the intermediate in the aqueous cleavage of the In-As bond of In(OH)2(H2O)-AsH2 (a cluster model of InAs) by OH⁻, 3 further explicit waters, etchant at 1 mol/L, hydrolysis; at this point: with the bond broken and no new group other than water on the metal / B3LYP-D4/C-PCM / r(In–As_leaving) 4.134 Å
InAs model cluster InCl2(H2O)-AsH2 at the third transition state of its indium–arsenic bond cleavage by HCl in aqueous medium, 3 further explicit waters, etchant at 1 mol/L, its parts already together, a path on which the metal first binds the new group; at this point: In-As breaks / B3LYP-D4/C-PCM (remark: the vibrations don't confirm a saddle) / r(In–As_leaving) 3.846 Å / imag. freq. (abs. value) 25 cm^-1